Relaxed structures from a DFT study of an As dangling bond (backed by one Al, one Ga and one In) near the interface of Al2O3 on As-terminated In0.5Ga0.5As(001)

They can include metastable forms and reference structures, such as a clean host or a free molecule. Learned potentials proposed many of the starting structures, and made any amorphous part.

A reaction's end (Al58As56Ga24H5In24O82, net moment 1 μB), relaxed in r2SCAN:
249
Lattice="11.849 0 0 0 11.7451 0 -0.5169 -0.4714 31.2563" pbc="T T T"
As 10.486 10.477 0.113
As 3.619 3.549 0.153
As 7.835 7.104 0.233
As 7.945 2.021 0.282
As 2.015 1.639 0.403
As 10.689 4.72 0.402
As 0.695 6.416 0.455
H 11.554 11.486 0.528
As 4.179 9.976 0.598
Ga 2.703 5.412 1.638
Ga 8.863 11.687 1.591
In 5.746 2.806 1.712
In 6.048 8.504 1.687
In 11.617 8.67 1.662
In -0.016 2.837 1.796
Ga 9.035 5.721 1.911
Ga 2.965 11.645 1.907
As 4.193 7.041 2.983
As 1.505 10.05 3.142
As 7.534 10.136 3.11
As 10.189 1.325 3.174
As 7.431 4.271 3.161
As 4.37 1.282 3.348
As 1.547 4.152 3.409
As 10.204 7.279 3.376
Ga 8.796 2.784 4.631
In 5.803 5.715 4.632
Ga 2.915 8.582 4.563
In 11.768 11.546 4.636
Ga 8.796 8.718 4.733
In 5.95 11.482 4.715
Ga 2.951 2.722 4.793
In -0.065 5.719 4.752
As 7.478 1.306 6.141
As 10.126 4.244 6.144
As 1.562 7.202 6.14
As 7.383 7.212 6.119
As 4.251 10.044 6.1
As 1.518 1.243 6.153
As 4.286 4.242 6.191
As 10.182 10.142 6.184
In 5.871 2.748 7.643
In -0.095 2.755 7.586
Ga 2.881 5.709 7.606
Ga 8.75 5.733 7.587
In -0.072 8.64 7.631
Ga 2.886 11.521 7.599
Ga 8.822 11.609 7.628
In 5.818 8.636 7.655
As 1.489 4.251 9.047
As 4.236 1.27 9.075
As 10.167 1.314 9.087
As 7.419 4.273 9.097
As 4.215 7.15 9.092
As 10.124 7.181 9.07
As 1.518 10.104 9.107
As 7.43 10.147 9.075
Ga 2.854 2.776 10.508
Ga 8.8 2.796 10.524
In -0.155 5.672 10.535
In -0.096 -0.158 10.559
In 5.778 5.695 10.59
Ga 2.852 8.595 10.558
Ga 8.774 8.68 10.553
In 5.845 11.584 10.592
As 1.461 1.374 11.992
As 7.433 1.389 12.016
As 10.14 4.19 12.049
As 1.425 7.144 11.996
As 7.375 7.207 12.002
As 4.256 10.039 11.991
As 10.147 10.145 12.036
As 4.181 4.207 12.053
Ga 2.859 -0.172 13.3
Ga 8.713 5.691 13.406
Ga 8.822 -0.039 13.477
Ga 2.722 5.643 13.477
In -0.132 8.626 13.505
In -0.113 2.768 13.606
In 5.847 2.812 13.559
In 5.817 8.619 13.596
As 4.182 1.232 14.797
As 1.473 10.24 14.801
As 4.054 7.098 14.915
As 10.017 7.125 14.873
As 7.468 10.258 14.887
As 7.354 4.409 15.049
As 10.163 1.33 15.147
As 1.429 4.233 15.144
Ga 2.888 8.842 16.251
Ga 8.828 8.766 16.319
In 5.671 -0.22 16.364
Ga 2.814 2.504 16.416
Ga 8.722 2.924 16.47
In 11.555 5.763 16.494
In -0.054 -0.251 16.606
In 5.546 5.707 16.577
As 0.797 7.957 17.489
As 6.616 7.962 17.506
H 8.439 0.332 17.759
As 2.136 0.571 17.795
As 7.329 1.366 17.765
As 4.562 3.523 17.77
As 4.692 9.588 17.846
As 10.686 9.449 17.928
As 9.966 4.516 18.241
H 1.139 7.684 18.94
Al 2.977 3.96 19.432
O 9.583 -0.273 19.744
O 1.368 4.665 19.735
O 6.846 5.898 19.83
Al -0.2 3.737 19.851
Al 6.885 7.845 19.912
O -0.039 1.949 19.954
Al 8.602 5.714 19.983
Al 1.547 1.058 20.083
Al 7.424 1.746 20.197
O 6.906 9.616 20.193
O 4.49 0.362 20.318
O 8.739 7.489 20.411
Al 10.372 1.03 20.497
O 9.1 2.316 20.524
Al 8.298 10.667 20.531
O 2.711 2.505 20.621
O 3.776 5.176 20.557
Al 5.593 10.827 20.623
O 6.059 2.797 20.712
Al 4.456 1.974 20.77
O 7.094 0.169 20.95
Al 5.434 5.752 20.875
Al 2.076 5.857 21.02
O 5.405 7.521 21.071
O 1.115 -0.106 21.297
O 2.577 7.538 21.385
O 11.099 3.868 21.569
O 8.706 4.961 21.614
O 0.324 6.412 21.563
Al 9.805 8.253 21.673
O -0.357 8.922 21.842
O 9.077 9.874 21.904
Al 9.295 3.317 22.008
Al 4.09 8.325 21.992
O 4.687 10.04 22.003
O 10.478 0.708 22.276
O 6.199 5.135 22.402
Al 1.024 7.871 22.368
Al 0.6 10.425 22.39
O 4.362 2.683 22.495
Al 6.138 3.337 22.465
O 1.922 4.793 22.488
Al 0.116 5.014 22.598
O 7.754 2.557 22.65
Al 2.673 3.246 22.767
Al 7.887 5.901 22.935
O 9.265 7.167 23.005
O 1.88 9.406 23.034
Al 11.381 1.825 23.327
O 1.199 2.443 23.292
Al 9.688 10.846 23.254
Al 4.737 10.989 23.563
O 5.835 0.763 23.728
O 10.059 2.973 23.656
O 4.045 7.711 23.692
O 11.37 10.724 23.866
O 8.437 0.055 24.04
Al 7.41 1.501 24.038
O 3.482 0.515 24.102
O 1.152 7.302 24.063
O 7.05 7.087 24.176
O 6.084 3.142 24.316
O 11.347 5.177 24.279
Al 4.58 1.949 24.434
O 8.265 4.855 24.412
O 6.086 10.047 24.358
O 9 9.469 24.533
O 3.186 3.326 24.613
Al 8.748 7.746 24.621
Al 2.52 8.55 24.553
Al 5.356 7.171 24.733
O 3.697 9.962 24.835
Al 9.908 4.244 24.888
O -0.062 1.388 24.999
Al 7.66 10.477 24.982
Al 6.639 4.598 25.147
Al 1.469 2.41 25.185
O 5.09 5.476 25.25
Al 0.742 6.052 25.275
Al -0.183 -0.279 25.451
Al 2.962 -0.295 25.663
Al 3.564 4.647 25.827
O 2.407 5.907 25.841
O 7.803 1.626 25.867
O 9.453 7.047 26.011
Al 5.265 9.845 25.963
O 1.294 10.785 26.068
O 2.416 1.325 26.233
O 0.903 3.733 26.174
O 5.315 8.093 26.242
O 4.874 1.985 26.262
O 2.147 8.453 26.318
O 9.799 3.414 26.441
O 10.307 0.048 26.562
O 7.039 10.229 26.607
Al 9.437 1.63 26.657
Al 6.472 2.304 26.831
O 6.741 4.061 26.794
O 4.364 11.11 26.846
O 0.233 6.7 26.857
Al 10.557 7.55 27.241
O 11.103 9.254 27.342
Al 2.099 6.954 27.4
Al 1.091 9.543 27.406
Al 3.422 2.074 27.501
O 3.407 3.883 27.468
Al 1.083 3.7 27.916
Al 5.183 7.573 27.948
O 3.806 6.504 27.961
Al 10.53 10.804 28.11
Al 9.644 3.708 28.297
Al 7.568 10.029 28.298
O 9.253 1.962 28.405
Al 6.672 4.781 28.41
O 6.542 6.528 28.368
O 1.733 2.115 28.507
O 6.735 2.069 28.527
O 11.315 4.116 28.637
O 1.63 5.344 28.644
O 8.245 8.485 28.555
O 0.343 11.14 28.592
Al 4.665 11.225 28.604
O 8.892 11.179 28.649
O 1.738 8.387 28.697
O 4.666 9.086 28.727
O 8.404 4.883 28.774
O 10.275 6.748 28.82
O 4.314 1.303 28.864
Al 3.562 5.061 29.036
O 6.417 11.19 29.021
Al 8.362 6.82 29.068
O 2.892 10.948 29.104
Al 7.863 0.836 29.237
Al 1.571 0.478 29.284
O 5.281 4.121 29.291
Al -0.119 5.738 29.311
Al 3.064 9.192 29.543
Al 5.426 2.369 29.783
O 3.573 5.927 30.584
H 6.414 5.478 31.101
H 4.41 5.884 31.054

A reaction's end (Al58As56Ga24H5In24O82, net moment 1 μB), relaxed in r2SCAN:
249
Lattice="11.849 0 0 0 11.7451 0 -0.5169 -0.4714 31.2563" pbc="T T T"
As 1.001 0.696 0.247
As 4.06 4.848 0.161
As 8.031 1.408 0.347
As 8.233 7.702 0.271
As 10.666 4.728 0.41
O 5.468 6.054 0.432
As 0.673 6.385 0.491
As 3.527 9.322 0.599
As 9.782 9.575 0.678
H 8.854 2.577 0.83
In 5.784 2.838 1.375
In 5.831 8.537 1.486
In 0.016 2.679 1.612
Ga 2.743 11.426 1.622
Ga 9.053 5.855 1.879
In -0.022 8.487 1.926
Ga 2.639 5.724 1.97
Ga 8.811 11.456 2.001
As 4.221 1.284 2.948
As 7.4 4.274 3.001
As 10.219 1.303 3.246
As 4.222 7.17 3.234
As 7.281 9.999 3.248
As 1.472 4.063 3.321
As 1.477 10.078 3.321
As 10.191 7.207 3.526
Ga 8.715 2.76 4.582
In 5.782 5.611 4.63
In 5.723 11.607 4.602
Ga 2.945 2.659 4.651
Ga 2.858 8.601 4.729
In 11.763 5.579 4.812
Ga 8.694 8.649 4.805
In 11.711 11.528 4.772
As 7.364 1.29 6.085
As 1.533 1.251 6.157
As 4.233 4.147 6.157
As 10.053 4.16 6.17
As 1.496 7.13 6.194
As 7.326 7.112 6.163
As 4.2 10.119 6.155
As 10.088 10.094 6.229
In -0.12 2.713 7.595
Ga 2.849 5.643 7.605
Ga 8.716 5.679 7.624
In 5.774 8.628 7.634
Ga 8.721 11.593 7.609
In 5.813 2.709 7.652
In 11.711 8.589 7.657
Ga 2.842 11.537 7.658
As 4.201 1.258 9.133
As 10.106 1.276 9.071
As 1.453 4.215 9.07
As 7.367 4.229 9.114
As 4.176 7.126 9.073
As 10.075 7.14 9.109
As 1.46 10.078 9.113
As 7.374 10.12 9.087
Ga 2.816 2.758 10.541
Ga 8.766 2.765 10.527
In 11.668 5.646 10.556
In 5.74 5.685 10.585
Ga 2.811 8.568 10.551
Ga 8.729 8.659 10.566
In -0.154 11.56 10.556
In 5.805 11.551 10.621
As 1.414 1.342 11.998
As 7.405 1.362 12.029
As 1.398 7.125 12.012
As 7.332 7.186 12.015
As 4.211 10.004 12.005
As 10.108 10.123 12.05
As 4.151 4.202 12.067
As 10.107 4.161 12.059
Ga 2.819 -0.196 13.308
Ga 8.687 5.675 13.405
Ga 8.795 -0.056 13.489
Ga 2.7 5.631 13.494
In -0.157 8.616 13.509
In -0.138 2.747 13.614
In 5.823 2.802 13.557
In 5.778 8.596 13.61
As 4.156 1.22 14.792
As 1.444 10.223 14.823
As 4.025 7.078 14.948
As 9.99 7.113 14.872
As 7.439 10.242 14.892
As 7.334 4.395 15.054
As 10.146 1.312 15.159
As 1.407 4.217 15.153
Ga 2.864 8.833 16.273
Ga 8.805 8.755 16.317
In 5.644 -0.231 16.36
Ga 2.794 2.488 16.417
Ga 8.711 2.913 16.463
In 11.541 5.765 16.486
In 5.542 5.693 16.593
In -0.074 11.485 16.627
As 0.769 7.953 17.508
As 6.594 7.963 17.507
H 8.423 0.32 17.744
As 2.128 0.563 17.803
As 7.317 1.358 17.756
As 4.557 3.492 17.78
As 10.654 9.44 17.938
As 4.672 9.589 17.862
As 9.964 4.531 18.243
H 1.095 7.662 18.96
Al 2.987 3.995 19.425
O 9.604 -0.211 19.732
O 1.386 4.706 19.733
O 6.867 5.928 19.826
O -0.019 2.002 19.946
Al -0.187 3.788 19.85
Al 6.908 7.883 19.902
Al 8.621 5.746 19.975
Al 1.556 1.098 20.077
Al 7.454 1.779 20.175
O 6.93 9.659 20.17
O 4.522 0.412 20.296
O 8.756 7.525 20.402
Al 10.389 1.091 20.487
O 9.115 2.373 20.516
O 3.803 5.212 20.537
Al 8.323 10.71 20.505
O 2.721 2.547 20.65
Al 5.618 10.872 20.606
Al 4.496 2.033 20.716
O 6.107 2.847 20.692
O 7.121 0.208 20.947
Al 5.459 5.791 20.869
Al 2.112 5.893 21.017
O 5.44 7.56 21.073
O 1.112 -0.062 21.287
O 2.617 7.572 21.382
O 11.131 3.899 21.581
O 8.729 5.002 21.61
O 0.367 6.438 21.569
Al 9.826 8.296 21.656
O -0.326 8.943 21.827
O 9.108 9.923 21.881
Al 9.313 3.36 22.013
Al 4.128 8.369 21.986
O 4.717 10.088 21.993
O 10.474 0.792 22.27
Al 6.168 3.374 22.447
O 6.221 5.176 22.4
Al 1.063 7.904 22.358
Al 0.622 10.452 22.364
O 4.409 2.713 22.468
O 1.972 4.816 22.478
Al 0.168 5.039 22.604
O 7.78 2.594 22.658
Al 2.703 3.244 22.695
Al 7.905 5.949 22.921
O 9.278 7.212 22.986
O 1.913 9.449 23.01
Al 9.704 10.92 23.216
Al 11.399 1.902 23.311
O 1.227 2.481 23.276
Al 4.772 11.032 23.556
O 10.081 3.046 23.671
O 4.087 7.764 23.692
O 5.867 0.792 23.756
O 11.381 10.775 23.812
O 8.457 0.103 24.037
O 3.51 0.576 24.093
Al 7.43 1.551 24.051
O 1.22 7.341 24.052
O 7.074 7.129 24.195
O 6.101 3.185 24.303
O 11.415 5.225 24.288
O 6.113 10.059 24.347
Al 4.619 1.993 24.436
O 8.287 4.904 24.394
Al 2.565 8.614 24.529
O 9.03 9.503 24.519
O 3.215 3.349 24.59
Al 8.785 7.781 24.61
Al 5.383 7.227 24.755
O 3.743 10.023 24.82
Al 9.94 4.341 24.888
O -0.04 1.452 24.983
Al 7.686 10.508 24.952
Al 6.664 4.638 25.121
Al 1.508 2.449 25.169
O 5.116 5.521 25.261
Al 0.805 6.12 25.28
Al -0.153 -0.227 25.381
Al 2.994 -0.24 25.641
Al 3.585 4.67 25.777
O 7.824 1.685 25.882
O 2.468 5.962 25.898
O 1.334 10.805 25.921
O 9.527 7.028 25.958
Al 5.289 9.896 25.962
O 0.95 3.753 26.188
O 2.433 1.364 26.251
O 4.923 2.036 26.278
O 5.303 8.137 26.281
O 2.212 8.504 26.286
O 9.826 3.492 26.436
O 10.303 0.101 26.471
Al 9.484 1.707 26.599
O 7.074 10.289 26.583
O 6.8 4.114 26.774
O 0.281 6.767 26.847
O 4.392 11.173 26.843
Al 6.513 2.356 26.889
Al 10.583 7.595 27.214
O 11.128 9.299 27.236
Al 1.12 9.618 27.319
O 3.456 3.919 27.425
Al 2.116 7.054 27.425
Al 3.449 2.1 27.51
Al 1.067 3.713 27.929
Al 5.188 7.682 28.016
Al 10.602 10.863 27.969
O 3.795 6.615 28.202
Al 7.66 10.07 28.244
Al 9.657 3.761 28.291
Al 6.731 4.926 28.332
O 9.311 1.987 28.366
O 6.574 6.658 28.411
O 8.388 8.528 28.397
O 0.438 11.181 28.361
O 1.801 2.185 28.588
O 6.835 2.154 28.614
O 11.322 4.151 28.648
O 1.636 5.365 28.643
O 1.752 8.505 28.63
Al 4.718 11.282 28.607
O 4.699 9.229 28.739
O 9.023 11.162 28.682
O 8.441 4.975 28.755
O 10.347 6.807 28.813
O 4.399 1.409 28.869
Al 3.536 4.999 28.93
O 6.519 11.262 28.971
Al 8.445 6.917 29.096
Al 7.984 0.85 29.203
O 5.343 4.258 29.187
O 2.957 11.082 29.158
Al 1.532 0.502 29.337
Al -0.102 5.768 29.336
Al 3.052 9.316 29.558
Al 5.466 2.523 29.766
H 9.565 9.504 30.517
H 5.627 5.361 31.033

A reaction's end (Al58As56Ga24H5In24O82, net moment 1 μB), relaxed in HSE06:
249
Lattice="11.849 0 0 0 11.7451 0 -0.5169 -0.4714 31.2563" pbc="T T T"
H 4.654 6.156 0.135
As 0.881 0.638 0.236
As 7.967 2.047 0.272
As 8.159 7.69 0.298
As 10.647 4.777 0.39
As 0.669 6.427 0.475
As 4.041 9.979 0.642
As 9.601 9.667 0.652
In 11.819 2.712 1.547
In 5.587 3.062 1.555
Ga 8.531 0.013 1.729
Ga 2.661 5.425 1.706
Ga 2.629 11.678 1.75
In 5.957 8.637 1.787
Ga 9.036 5.872 1.888
In 11.695 8.538 1.855
As 4.123 7.102 3.034
As 4.181 1.376 3.092
As 10.11 1.356 3.106
As 7.37 4.359 3.051
As 1.434 10.071 3.236
As 1.404 4.075 3.307
As 7.352 10.206 3.301
As 10.161 7.259 3.521
Ga 8.695 2.802 4.555
In 5.745 5.724 4.61
Ga 2.829 8.592 4.633
In 11.635 11.586 4.631
Ga 2.861 2.732 4.71
In 5.666 11.652 4.682
In 11.737 5.62 4.779
Ga 8.716 8.736 4.819
As 1.435 1.266 6.12
As 7.34 1.357 6.089
As 4.202 4.244 6.14
As 10.028 4.206 6.143
As 7.289 7.21 6.142
As 4.138 10.103 6.125
As 1.476 7.167 6.154
As 10.11 10.178 6.217
Ga 8.702 -0.093 7.602
In 5.779 2.789 7.632
In 11.683 2.752 7.582
Ga 2.822 5.701 7.604
Ga 8.68 5.731 7.59
In 11.709 8.642 7.629
In 5.736 8.68 7.644
Ga 2.775 11.559 7.617
As 1.418 4.253 9.043
As 4.163 1.299 9.071
As 10.082 1.324 9.074
As 7.337 4.288 9.099
As 4.152 7.171 9.076
As 10.059 7.189 9.065
As 1.428 10.116 9.112
As 7.349 10.172 9.069
Ga 2.79 2.794 10.515
Ga 8.733 2.813 10.52
In 11.64 5.689 10.526
Ga 8.709 8.698 10.545
In 5.772 -0.133 10.584
In 11.668 -0.143 10.555
In 5.715 5.729 10.586
Ga 2.788 8.611 10.553
As 1.393 1.382 11.985
As 7.371 1.4 12.011
As 4.135 4.228 12.05
As 10.092 4.205 12.037
As 1.368 7.155 11.992
As 7.315 7.226 12.002
As 4.203 10.055 11.98
As 10.087 10.153 12.037
Ga 2.808 -0.156 13.294
Ga 8.669 5.705 13.396
Ga 8.766 -0.025 13.476
Ga 2.68 5.663 13.478
In -0.18 8.64 13.497
In -0.16 2.79 13.598
In 5.804 2.834 13.554
In 5.766 8.648 13.589
As 4.148 1.248 14.787
As 1.429 10.245 14.792
As 4.016 7.129 14.912
As 9.979 7.136 14.866
As 7.413 10.275 14.892
As 7.321 4.422 15.046
As 10.128 1.344 15.137
As 1.386 4.25 15.136
Ga 8.786 8.778 16.304
Ga 2.856 8.871 16.259
In 5.628 -0.195 16.371
Ga 2.788 2.528 16.408
Ga 8.7 2.937 16.471
In 11.53 5.79 16.483
In -0.082 -0.233 16.583
In 5.513 5.734 16.552
As 0.75 7.988 17.477
As 6.58 7.978 17.504
H 8.425 0.339 17.75
As 4.573 3.546 17.728
As 2.125 0.558 17.753
As 7.314 1.375 17.773
As 4.678 9.602 17.849
As 10.649 9.475 17.894
As 9.996 4.519 18.25
H 1.077 7.699 18.928
Al 3.023 3.96 19.431
O 9.617 -0.222 19.744
O 1.42 4.676 19.757
O 6.888 5.916 19.835
O 0 1.974 19.947
Al -0.151 3.759 19.868
Al 6.921 7.859 19.905
Al 1.577 1.061 20.048
Al 8.643 5.73 19.983
Al 7.456 1.755 20.207
O 6.952 9.632 20.187
O 4.538 0.351 20.338
O 8.783 7.504 20.4
Al 10.408 1.073 20.502
O 9.128 2.348 20.53
O 2.766 2.479 20.539
Al 8.347 10.686 20.512
O 3.829 5.177 20.558
Al 5.649 10.833 20.648
O 6.076 2.785 20.73
Al 4.475 1.958 20.793
Al 5.479 5.764 20.877
O 7.143 0.175 20.963
Al 2.142 5.852 21.04
O 5.453 7.531 21.085
O 1.138 -0.099 21.27
O 2.639 7.534 21.401
O 11.161 3.867 21.598
O 8.753 4.975 21.612
O 0.396 6.402 21.596
Al 9.848 8.266 21.663
O -0.3 8.907 21.835
O 9.145 9.897 21.878
Al 9.338 3.335 22.022
Al 4.142 8.334 22.012
O 4.749 10.046 22.03
O 10.517 0.772 22.283
O 6.24 5.137 22.403
Al 1.089 7.873 22.376
Al 0.655 10.421 22.358
O 4.378 2.689 22.51
Al 6.166 3.338 22.471
O 1.997 4.801 22.518
Al 0.191 5.006 22.628
O 7.793 2.577 22.657
Al 2.738 3.284 22.889
Al 7.925 5.906 22.926
O 9.284 7.182 22.985
O 1.941 9.418 23.022
Al 9.74 10.88 23.219
Al 11.432 1.875 23.339
O 1.257 2.474 23.354
Al 4.795 10.998 23.587
O 10.106 3.016 23.679
O 4.098 7.728 23.714
O 5.891 0.776 23.751
O 11.414 10.742 23.816
O 8.483 0.057 24.021
Al 7.47 1.51 24.031
O 3.549 0.525 24.141
O 1.222 7.336 24.079
O 7.087 7.075 24.198
O 6.113 3.16 24.32
O 11.441 5.186 24.313
O 8.311 4.87 24.4
O 6.141 10.051 24.374
Al 4.644 1.95 24.481
O 9.047 9.465 24.514
Al 8.794 7.745 24.608
Al 2.576 8.582 24.565
O 3.253 3.327 24.68
Al 5.396 7.181 24.761
Al 9.96 4.301 24.904
O 3.769 9.973 24.855
O -0.023 1.396 25.009
Al 7.722 10.482 24.964
Al 6.679 4.624 25.125
Al 1.513 2.39 25.259
O 5.125 5.489 25.29
Al 0.804 6.119 25.298
Al -0.125 -0.288 25.402
Al 3.026 -0.297 25.685
O 7.889 1.668 25.835
Al 3.611 4.641 25.902
O 2.445 5.889 25.898
O 9.54 7.011 25.959
Al 5.336 9.86 25.984
O 1.358 10.738 25.953
O 2.474 1.3 26.292
O 4.943 1.993 26.298
O 0.984 3.677 26.281
O 5.375 8.105 26.275
O 2.231 8.429 26.333
O 10.333 0.053 26.495
O 9.867 3.46 26.451
Al 9.527 1.675 26.616
O 7.121 10.271 26.597
Al 6.557 2.326 26.813
O 6.822 4.087 26.77
O 0.281 6.726 26.877
O 4.426 11.104 26.883
Al 10.585 7.559 27.224
O 11.146 9.253 27.269
Al 1.14 9.537 27.357
O 3.467 3.865 27.539
Al 2.155 6.935 27.464
Al 3.476 2.049 27.573
Al 1.185 3.697 28.012
Al 5.215 7.584 27.972
Al 10.627 10.824 27.995
O 3.872 6.463 28.058
Al 9.734 3.716 28.311
Al 7.684 10.033 28.266
O 9.381 1.948 28.38
Al 6.786 4.83 28.365
O 6.594 6.569 28.443
O 8.378 8.477 28.405
O 0.466 11.099 28.402
O 6.889 2.039 28.484
O 1.822 2.088 28.605
Al 4.758 11.248 28.639
O -0.457 4.121 28.688
O 1.675 5.402 28.697
O 1.796 8.422 28.692
O 9.048 11.126 28.722
O 8.495 4.925 28.752
O 10.343 6.781 28.822
O 4.712 9.089 28.767
O 4.455 1.328 28.901
O 6.535 11.168 29.02
Al 3.716 4.957 29.134
Al 8.448 6.861 29.08
Al 8.008 0.824 29.236
O 2.985 11.016 29.178
O 5.469 4.117 29.272
Al -0.072 5.765 29.316
Al 1.548 0.445 29.364
Al 3.097 9.254 29.546
Al 5.622 2.369 29.753
H 9.472 9.388 30.468
O 4.276 6.246 30.598
H 5.206 6.535 30.615
As 3.083 3.446 31.236

A reaction's end (Al58As56Ga24H5In24O82, net moment 1 μB), relaxed in HSE06:
249
Lattice="11.849 0 0 0 11.7451 0 -0.5169 -0.4714 31.2563" pbc="T T T"
As 0.997 0.696 0.246
As 4.08 4.84 0.152
As 8.044 1.419 0.347
As 8.232 7.709 0.286
As 10.684 4.739 0.405
O 5.476 6.034 0.408
As 0.676 6.397 0.487
As 3.525 9.318 0.604
As 9.781 9.568 0.684
H 8.884 2.586 0.812
In 5.803 2.826 1.373
In 5.84 8.57 1.488
In 0.029 2.689 1.604
Ga 2.751 11.437 1.615
Ga 9.06 5.855 1.877
In -0.018 8.495 1.923
Ga 2.649 5.735 1.953
Ga 8.824 11.464 1.999
As 4.234 1.289 2.945
As 7.405 4.274 2.997
As 10.235 1.314 3.239
As 4.239 7.179 3.217
As 7.288 10.013 3.247
As 1.475 4.077 3.31
As 1.482 10.085 3.311
As 10.203 7.212 3.52
Ga 2.949 2.669 4.643
Ga 8.724 2.766 4.578
In 5.789 5.62 4.621
In 5.729 11.614 4.603
Ga 2.866 8.604 4.718
In -0.078 5.586 4.807
Ga 8.701 8.654 4.802
In 11.72 11.535 4.763
As 7.366 1.299 6.082
As 4.242 4.158 6.148
As 1.532 1.261 6.151
As 10.064 4.169 6.165
As 1.498 7.139 6.188
As 7.327 7.119 6.158
As 4.206 10.125 6.15
As 10.099 10.104 6.222
In -0.116 2.722 7.592
In 5.816 2.72 7.646
Ga 2.854 5.651 7.601
Ga 8.722 5.688 7.622
In 5.778 8.636 7.629
Ga 8.725 11.601 7.606
In 11.716 8.599 7.65
Ga 2.845 11.547 7.654
As 4.208 1.27 9.128
As 10.114 1.287 9.069
As 1.451 4.224 9.067
As 7.365 4.239 9.111
As 4.183 7.137 9.07
As 10.084 7.152 9.105
As 1.458 10.089 9.11
As 7.373 10.128 9.084
Ga 2.819 2.77 10.54
Ga 8.766 2.774 10.526
Ga 2.813 8.579 10.549
In 5.742 5.695 10.582
In 11.672 5.657 10.553
Ga 8.732 8.668 10.565
In -0.152 11.57 10.556
In 5.808 11.562 10.614
As 1.411 1.354 11.997
As 7.401 1.37 12.029
As 1.396 7.136 12.011
As 7.329 7.197 12.014
As 4.219 10.018 12.002
As 4.157 4.214 12.067
As 10.112 4.174 12.056
As 10.113 10.133 12.05
Ga 2.823 -0.182 13.306
Ga 8.685 5.684 13.404
Ga 8.795 -0.047 13.491
Ga 2.702 5.644 13.495
In -0.156 8.626 13.509
In -0.139 2.76 13.61
In 5.823 2.81 13.556
In 5.779 8.608 13.607
As 4.157 1.235 14.797
As 1.447 10.232 14.82
As 4.032 7.096 14.949
As 9.994 7.123 14.871
As 7.429 10.251 14.895
As 7.329 4.403 15.056
As 10.15 1.325 15.158
As 1.398 4.231 15.152
Ga 2.864 8.846 16.278
Ga 8.805 8.765 16.311
In 5.642 -0.216 16.362
Ga 2.788 2.507 16.418
Ga 8.714 2.926 16.469
In 11.538 5.778 16.487
In -0.064 -0.245 16.612
In 5.537 5.703 16.589
As 0.756 7.972 17.496
As 6.587 7.972 17.506
H 8.43 0.327 17.741
As 2.138 0.563 17.797
As 7.32 1.362 17.755
As 4.565 3.499 17.777
As 10.659 9.461 17.916
As 4.686 9.597 17.857
As 9.974 4.532 18.246
H 1.079 7.678 18.947
Al 2.994 3.985 19.436
O 9.594 -0.209 19.737
O 1.394 4.694 19.743
O 6.87 5.931 19.833
O -0.022 1.992 19.949
Al -0.18 3.777 19.859
Al 6.906 7.879 19.904
Al 8.624 5.748 19.983
Al 1.55 1.081 20.077
Al 7.452 1.77 20.177
O 6.93 9.652 20.179
O 4.516 0.396 20.305
O 8.759 7.524 20.404
Al 10.384 1.087 20.494
O 9.112 2.37 20.519
O 3.809 5.204 20.546
Al 8.318 10.708 20.508
Al 5.615 10.861 20.61
Al 4.495 2.013 20.731
O 2.728 2.533 20.657
O 6.101 2.83 20.699
O 7.113 0.2 20.943
Al 5.462 5.786 20.873
Al 2.118 5.88 21.028
O 5.438 7.552 21.078
O 1.094 -0.08 21.281
O 2.619 7.562 21.388
O 11.136 3.888 21.588
O 8.733 4.997 21.613
O 0.378 6.421 21.577
Al 9.813 8.295 21.666
O -0.335 8.923 21.835
O 9.11 9.926 21.882
Al 9.312 3.353 22.015
Al 4.127 8.361 21.992
O 4.716 10.079 22
O 10.471 0.791 22.274
Al 6.169 3.362 22.449
O 6.225 5.164 22.4
Al 1.063 7.891 22.36
Al 0.606 10.437 22.362
O 4.411 2.7 22.475
O 1.98 4.804 22.484
Al 0.179 5.023 22.611
O 7.78 2.587 22.662
Al 2.707 3.232 22.695
Al 7.904 5.935 22.926
O 9.254 7.212 22.989
O 1.9 9.44 23.009
Al 9.694 10.915 23.226
Al 11.402 1.901 23.305
O 1.229 2.479 23.274
Al 4.768 11.025 23.564
O 10.084 3.042 23.668
O 4.083 7.762 23.697
O 5.866 0.785 23.766
O 11.371 10.77 23.814
O 8.449 0.098 24.047
O 3.515 0.567 24.098
Al 7.426 1.549 24.057
O 1.222 7.332 24.053
O 7.063 7.102 24.213
O 6.104 3.179 24.304
O 11.418 5.217 24.293
Al 4.619 1.986 24.442
O 8.29 4.896 24.396
O 6.101 10.053 24.356
Al 2.556 8.609 24.527
O 9.007 9.498 24.512
O 3.214 3.341 24.589
Al 8.768 7.775 24.614
Al 5.37 7.216 24.762
O 3.733 10.017 24.823
Al 9.942 4.329 24.886
O -0.03 1.445 24.971
Al 7.672 10.505 24.953
Al 6.658 4.642 25.112
Al 1.513 2.441 25.164
O 5.102 5.51 25.258
Al 0.802 6.124 25.284
Al -0.152 -0.226 25.38
Al 2.993 -0.246 25.643
Al 3.57 4.66 25.778
O 7.82 1.685 25.885
O 2.461 5.958 25.904
O 1.33 10.804 25.925
O 9.526 7.047 25.96
Al 5.28 9.886 25.967
O 2.435 1.358 26.247
O 0.959 3.742 26.186
O 4.92 2.041 26.279
O 5.294 8.129 26.285
O 2.194 8.5 26.279
O 9.825 3.485 26.434
O 10.313 0.115 26.475
Al 9.474 1.707 26.607
O 7.066 10.278 26.584
O 6.798 4.122 26.767
O 4.388 11.167 26.841
Al 6.509 2.367 26.883
O 0.277 6.767 26.852
Al 10.579 7.598 27.218
O 11.124 9.302 27.243
Al 1.113 9.616 27.32
O 3.445 3.915 27.426
Al 2.112 7.057 27.424
Al 3.443 2.097 27.507
Al 1.073 3.708 27.924
Al 5.181 7.677 28.02
Al 10.603 10.868 27.968
O 3.787 6.614 28.206
Al 7.657 10.071 28.243
Al 9.653 3.763 28.29
Al 6.73 4.93 28.326
O 9.3 1.993 28.368
O 6.569 6.659 28.416
O 8.381 8.532 28.413
O 0.438 11.175 28.365
O 1.8 2.178 28.584
O 6.828 2.155 28.606
O 11.322 4.146 28.638
O 1.631 5.357 28.646
O 1.758 8.51 28.624
Al 4.717 11.283 28.602
O 4.699 9.227 28.739
O 9.019 11.168 28.67
O 8.436 4.976 28.751
O 10.341 6.805 28.811
O 4.396 1.407 28.863
Al 3.527 4.995 28.926
O 6.517 11.263 28.969
Al 8.441 6.92 29.102
Al 7.972 0.851 29.197
O 5.342 4.26 29.176
O 2.962 11.082 29.162
Al 1.534 0.498 29.336
Al -0.108 5.761 29.329
Al 3.055 9.317 29.557
Al 5.458 2.527 29.753
H 9.561 9.495 30.523
H 5.616 5.354 30.992
